With r²SCAN+rVV10, we obtain for HCl at the α-quartz SiO<sub>2</sub>(0001) surface, F density 9.7 per nm² (coverage 0.70 per nm², intact) a shortest Cl-H···F hydrogen bond length, from adsorbate H to acceptor F of 2.06 Å and a largest Δr(Cl–H) upon adsorption of 0.004 Å.